First-principles data

## Ca2W3O8 (22-3) (Cm), terminated by WO2 (out of Ca2W3O8) over Ca2W2O6 (out of Ca2W3O8) and Ca2W3O8
r2SCAN+U results
surface energy averaged over both terminations: 1.51 J m⁻²
filled surface-state position with respect to the VB maximum: 0.41 eV
mean tensile surface stress averaged over in-plane directions: 0.0 N/m

## C12H8CoN2O6 (001) (C2/c), terminated by C over HN and, on the other side, terminated by 3 O over C
r2SCAN+rVV10 results
surface energy averaged over both terminations: 0.57 J m⁻²
unoccupied surface-state position below the conduction band edge: 0.23 eV
mean tensile surface stress averaged over in-plane directions: 0.4 N/m

## MgZn7O8 (Cm), (021) surface, ending in MgZn3O4 over Zn4O4 and, on the other side, ending in Zn4O4 over MgZn3O4
r2SCAN meta-GGA results
surface energy averaged over both terminations: 1.16 J m⁻²
filled surface-state position with respect to the VB maximum: 0.30 eV
mean tensile surface stress averaged over in-plane directions: -1.3 N/m

## Fe2VGa (Fm-3m), (111) surface, ending in V over Fe and, on the other side, ending in Fe over Ga
r2SCAN meta-GGA results
surface energy averaged over both terminations: 2.39 J m⁻²
mean tensile surface stress averaged over in-plane directions: -0.2 N/m

## SmZnTl (11-21) (P63/mmc), terminated by Sm over ZnTl and, on the other side, terminated by ZnTl over Sm
r2SCAN meta-GGA results
surface energy averaged over both terminations: 1.17 J m⁻²
mean tensile surface stress averaged over in-plane directions: 1.2 N/m

## BaAu2Sb2 (P21/m), (001) surface, ending in Ba over Sb and, on the other side, ending in Au over 2 Sb
r2SCAN+rVV10 results
surface energy averaged over both terminations: 0.87 J m⁻²
mean tensile surface stress averaged over in-plane directions: -0.2 N/m

## BaC8 (001) (Fddd), terminated by half a plane of Ba over 8 C
r2SCAN meta-GGA results
surface energy averaged over both terminations: 0.51 J m⁻²
mean tensile surface stress averaged over in-plane directions: 1.0 N/m

## BaPtGa3 (101) (I4mm), terminated by Ba over Ga and Pt and, on the other side, terminated by Ga over Ga and Pt
r2SCAN meta-GGA results
surface energy averaged over both terminations: 0.94 J m⁻²
mean tensile surface stress averaged over in-plane directions: 1.4 N/m

## Ba2IrO6 (0001) (P63mc), terminated by BaO3 over Ir and, on the other side, terminated by Ba over 3 O
r2SCAN meta-GGA results
surface energy averaged over both terminations: 0.41 J m⁻²
mean tensile surface stress averaged over in-plane directions: 0.7 N/m

## Sr2BiGaO6 (001) (I4/m), terminated by Sr2O2 over BiGaO4 and, on the other side, terminated by BiGaO4 over Sr2O2
r2SCAN meta-GGA results
surface energy averaged over both terminations: 1.15 J m⁻²
filled surface-state position with respect to the VB maximum: 0.18 eV
unoccupied surface-state position below the conduction band edge: 0.25 eV
mean tensile surface stress averaged over in-plane directions: 1.6 N/m

## NdFe4Al8 (101) (I4/mmm), terminated by Al over Al and Fe2Al2 and, on the other side, terminated by NdFe2Al2 over Al
r2SCAN meta-GGA results
surface energy averaged over both terminations: 1.75 J m⁻²
mean tensile surface stress averaged over in-plane directions: 0.9 N/m

## Ag2HgGeTe2Se2 (C2), (001) surface, ending in half a plane of Hg over Te
r2SCAN+rVV10 results
surface energy averaged over both terminations: 0.36 J m⁻²
mean tensile surface stress averaged over in-plane directions: 0.2 N/m